PBE gives HfZrFe4 [P-6m2] a density of states within about 0.4 eV of the Fermi energy of 0.982 states/eV per atom, an electron spin polarization in an energy window around E_F of -10.35 % and a largest local spin magnetic moment μ_spin of 1.676 Bohr magnetons.